Calculated properties

r2SCAN run on Ta (P42/mnm, tetragonal), S–vacancy complex, energetically most favorable Ta site, S adjacent to 8 Ta finished: Bader charge of S = -1.40 e, Bader volume of S = 18.4 Å³
r2SCAN run on SiC (F-43m, cubic), substitutional S on the C site at a perfect screw dislocation, Burgers vector 1/2⟨110⟩, line along ⟨110⟩, core structure: glide set, reconstructed with a double period, one defect per 12.3 Å of line (remark: not checked against measurements) finished: transition level above the bulk valence band (+2/+1, at the core) = 0.90 eV, transition level above the bulk valence band (+1/0, at the core) = 1.54 eV
r2SCAN+rVV10 run on m-Hf0.5Zr0.5O2 (space group P21/c) with substitutional La at 6.25% of cation sites and H at 3.12% of anion sites, zero external stress, random alloy modelled by one Hf15Zr15La2O62H2 SQS finished: mean static permittivity (at fixed strain) = 19.2, lowest principal static permittivity (at fixed strain) = 15.9, middle principal static permittivity (at fixed strain) = 20.1, highest principal static permittivity (at fixed strain) = 21.5
BEEF-vdW on rev-vdW-DF2 geometries run on bare tetragonal SrTiO3(001), SrO-ended, ordered monolayer of the sulfonic acid C18H38O3S (R-SO3H → RSO3* + H*, R = octadecyl, H* on a surface anion), 2.2 molecules/nm², 2 per cell (remark: this kind of calculation missed its lab check; such changes were mostly too negative) finished: change in work function on coating (the step in the vacuum level, with no band bending) = 1.69 eV